- H-terminated Ge(111) (one H per surface Ge atom), etch step (*Ge)3GeH + HF(g) + H2O(g) → (*Ge)2GeHF + *GeH + H2O(g) (HF breaking the Ge-Ge back bond, with H2O as the proton's relay), 1.25 nm² cell: transition-state theory on HSE06-D3(BJ)//r2SCAN+rVV10 with a ωB97M-V cluster correction (remark: r2SCAN+rVV10 missed its lab check on barriers) base-10 logarithm of the first-order rate constant in s⁻¹ for reaction of the adsorbed reactant at 25 °C -29.8, base-10 logarithm of the first-order rate constant in s⁻¹ for reaction of the adsorbed reactant at 250 °C -12.2, base-10 logarithm of the first-order rate constant in s⁻¹ for reaction of the adsorbed reactant at 600 °C -2.8
- non-crystalline Si3N4 functionalized with NH2 at 4.3 groups/nm² and NH at 4.3 groups/nm², surface N atom (bonded to H and Si, and to Si of the adsorbate; 0.3 Å below the adsorbate-free surface's top heavy atom) beside reacted SiHMe3 (split into C3H9Si (on N) and H (on Si)), coverage 0.86 per nm²: r2SCAN on r2SCAN+rVV10 geometries (remark: one small patch, and a learned potential made the glass; the surface is metastable, as it has a lower form; other products may be lower) Q_Bader of N (ground state) -2.00 e, Bader charge of N with the core hole (hole charge included) -1.59 e
- N on O's site in amorphous InGaZnO4 of low density (4.75 g/cm³), at an O site originally bonded to Ga at 1.86 Å, Zn at 1.96 Å, Zn at 2.00 Å, Zn at 2.07 Å: r²SCAN (remark: a learned potential made the glass; not checked against measurements, and a related check on crystals missed; the RPA puts such levels lower in energy; one site in one model; the holes would rather be in the valence band) E_CBM - E(−/+) 1.09 eV
- amorphous WO3 with 4.1 OH per nm² (a model of tungsten's native oxide), reaction O-[C3H9Si]* + Hf(NMe2)4 → O-Hf(NMe2)3* + [C3H9Si]NMe2 (Hf(NMe2)4 = tetrakis(dimethylamido)hafnium) at a full inhibitor layer of (dimethylamino)trimethylsilane (bound by SiMe3(NMe2) + H* → SiC3H9* + C2H7N; 2.7 per nm²), less one molecule per cell,, 1.46 nm² cell, gas at 10 Pa: transition-state theory on HSE06-D3(BJ)//r2SCAN+rVV10 (remark: not checked against measurements; from a constrained structure, not a true saddle; one patch of a glass that a learned potential made; the constraint may raise the top; with estimated vibrations) log₁₀ of the net reaction rate per surface site (s⁻¹) at 150 °C, side reactions ignored -29.7, log₁₀ of the net reaction rate per surface site (s⁻¹) at 250 °C, side reactions ignored -25.1, log₁₀ of the net reaction rate per surface site (s⁻¹) at 350 °C, side reactions ignored -22.0
- non-crystalline In–Ga–Zn oxide with [In]:[Ga]:[Zn] = 2:3:1, Ga atom (bonded to 4 O; to 5 O without the defect; 3.26 Å from the defect) at interstitial H (charge +1; as a hydroxyl; nearest metals Ga at 2.6 Å, Zn at 2.6 Å, Ga at 2.6 Å, Ga at 2.9 Å and Ga at 3.3 Å): LAK on r2SCAN geometries (remark: such values missed their lab check; a learned potential made the glass) ⁷¹Ga QCC (C_Q) 17.0 MHz
- CH3C(C)O* → CH3CO* + C* on Rh(111): rev-vdW-DF2 (remark: this method missed its lab check) activation barrier relative to the adsorbed reactant 0.60 eV
- gaseous Se(OH)(OMe), name: hydroxo(methoxo)selenium: r2SCAN-D4//ωB97X-D3(BJ) (remark: not checked against measurements) ionization energy without geometry relaxation 8.72 eV, adiabatic ionization energy 8.28 eV, electron affinity (adiabatic) 0.93 eV, anion vertical electron detachment energy (VEDE) 2.46 eV
- the reactant complex of the gas-phase oxidative addition Rh(acac) + HCl → RhH(acac)Cl, triplet; acac: acetylacetonate: ωB97X-D3(BJ) Cl–H distance (bond broken in the reaction) 1.30 Å, bond order (Mayer) of the Cl–H bond broken on going from reactants to products 0.91, separation of the rhodium and chlorine atoms between which the reaction forms a bond 2.51 Å, MBO of the Rh–Cl bond that forms in the reaction 0.38, separation of the rhodium and hydrogen atoms between which the reaction forms a bond 2.62 Å, MBO of the Rh–H bond that forms in the reaction 0.00
- gas-phase dissociative electron attachment e⁻ + SnMe3Cl → SnMe3⁻ + Cl: PBE0-D3(BJ)//ωB97X-D3(BJ) (remark: not checked against measurements) thermodynamic threshold (T = 0 K) 2.76 eV
- O-site vacancy in amorphous quaternary In–Ga–Zn–O, In:Ga:Zn = 3:1:1, 168-atom sample no. 7: DD-PBE0 + transition-state theory with r2SCAN prefactors (remark: a learned potential made the glass; not checked against measurements; the highest saddle's energy is only estimated; corrected for the glass's own relaxation) log₁₀(D / cm² s⁻¹) at 300 °C for E_F = E_CBM, including trapping at q = 0 -9.2
- otherwise H-terminated Si(001)-(2×1), reaction Ge2H6(g) → GeH3* + GeH3* (dissociative adsorption; GeH3 goes to the Si atom and GeH3 to the P atom) at the two atoms of one dimer (bare Si and bare P), 2.36 nm² cell: transition-state theory on rev-vdW-DF2//r2SCAN+rVV10 (remark: r2SCAN+rVV10 missed its lab check on barriers) log10 of the gas-surface reaction rate in s⁻¹ per free site at a reactant gas pressure of 1 Torr and 400 °C 0.7, log10 of the gas-surface reaction rate in s⁻¹ per free site at a reactant gas pressure of 1 Torr and 600 °C 1.1, log10 of the gas-surface reaction rate in s⁻¹ per free site at a reactant gas pressure of 1 Torr and 800 °C 1.4, log10 of the gas-surface reaction rate in s⁻¹ per free site at a reactant gas pressure of 1 Torr and 1000 °C 1.6, log₁₀ of the first-order rate constant for reaction from the adsorbed state, in s⁻¹, at 400 °C 8.8, log₁₀ of the first-order rate constant for reaction from the adsorbed state, in s⁻¹, at 600 °C 9.7
- clean TiN(100) surface, TiCl4 adsorbed on a full inhibitor layer of aniline (bound by aniline → C6H6N* + ½ H2; 4.5 per nm²), 1.78 nm² cell: transition-state theory on r2SCAN+rVV10 (remark: not checked against measurements; its electronic state is in doubt; the adsorbed precursor has a lower state, perhaps behind a barrier; with estimated vibrations) common logarithm of k_des in s⁻¹ for the molecularly adsorbed species leaving intact at 150 °C 12.3